{"formula": "OsRuTi2", "sg": "Fm-3m", "xc": "r²SCAN", "modulus of elasticity in shear [GPa]": 132, "E-modulus [GPa]": 337}
{"formula": "HfSn3O8", "sg": "P2/m", "case": "(20-1) surface", "xc": "r²SCAN", "surface energy γ [J/m2]": 1.24}